Simulation summary

PET-OMat-S (machine-learned potential) run on KBiHf2O6 in Amm2, no. 38, -1.5% equibiaxial strain in (100) finished: energy relative to the unstrained structure = 5.371 meV/atom, avg. in-plane stress (+ = tension) = -4.145 GPa
PET-MAD-S 1.6 (machine-learned potential) run on PbSnSeTe in P4/mmm, no. 123, +1% uniaxial deformation along [110] finished: energy relative to the unstrained structure = 0.961 meV/atom, stress along the uniaxial loading direction (positive for tension) = 0.985 GPa
GFN1-xTB (tight binding) run on MoS2, isolated sheet, uniaxial Δa/a0 = -2%, with a the shortest lattice vector finished: energy relative to the unstrained structure = 3.220 meV/atom, uniaxial stress (tension positive) = -1.705 N/m
MACE-MPA-0 (machine-learned potential) run on Mn3Ni3SbP2 in P-6, no. 174, -1.2% equibiaxial strain in (0001) finished: energy relative to the unstrained structure = 2.119 meV/atom, avg. in-plane stress (+ = tension) = -2.291 GPa
GGA-PBE run on CoAsP in P2_1, no. 4, -3.6% biaxial strain parallel to (001), zero out-of-plane strain finished: energy relative to the unstrained structure = 49.62 meV/atom
GGA-PBE run on InGaAlSb3 in P3m1, no. 156, +1% uniaxial deformation along [1-100] finished: energy relative to the unstrained structure = 0.521 meV/atom, stress along the uniaxial loading direction (positive for tension) = 0.577 GPa
PET-MAD-S 1.6 (machine-learned potential) run on B2 PdIn, +1% equibiaxial strain in (001) finished: energy relative to the unstrained structure = 0.362 meV/atom, avg. in-plane stress (+ = tension) = 0.428 GPa
GGA-PBE run on BaPbTiSnO6 in F-43m, no. 216, -2.4% uniaxial deformation along [001] finished: energy relative to the unstrained structure = 5.520 meV/atom, stress along the uniaxial loading direction (positive for tension) = -5.561 GPa
GGA-PBEsol run on SrSn2As2 in R-3m, no. 166, +0.8% equibiaxial strain in (0001) finished: energy relative to the unstrained structure = 1.086 meV/atom, avg. in-plane stress (+ = tension) = 0.817 GPa
r²SCAN run on CsBiF4 in R-3m, +2.25% shear strain between [0001] and [1-100] finished: energy relative to the unstrained structure = 0.645 meV/atom, tangential stress = 0.448 GPa
PET-MAD-S 1.6 (machine-learned potential) run on W2MoSi6 in C222, +1% biaxial strain in the (010) plane finished: energy relative to the unstrained structure = 3.648 meV/atom, avg. in-plane stress (+ = tension) = 4.407 GPa
MACE-MPA-0 (machine-learned potential) run on AlIn5As6 in Cm, no. 8, -2% uniaxial deformation along [010] finished: energy relative to the unstrained structure = 2.306 meV/atom, stress along the uniaxial loading direction (positive for tension) = -1.302 GPa
GFN1-xTB (tight binding) run on GeSi5 in Pm, no. 6, shear strain of +1.2% between the [010] and [001] directions finished: energy relative to the unstrained structure = 0.406 meV/atom, tangential stress = 0.478 GPa
GFN1-xTB (tight binding) run on SnGe2Si2 in R3m, -3.6% biaxial strain in the (0001) plane finished: energy relative to the unstrained structure = 21.52 meV/atom, avg. in-plane stress (+ = tension) = -3.576 GPa
MACE-MPA-0 (machine-learned potential) run on Si3Ge3N8 in Pm, no. 6, -1.5% equibiaxial strain in (001) finished: energy relative to the unstrained structure = 6.491 meV/atom, avg. in-plane stress (+ = tension) = -6.121 GPa
GFN1-xTB (tight binding) run on WS2, isolated sheet, in-plane εxx = εyy = +1.5% finished: energy relative to the unstrained structure = 5.667 meV/atom, mean in-plane 2D stress (positive = tensile) = 1.978 N/m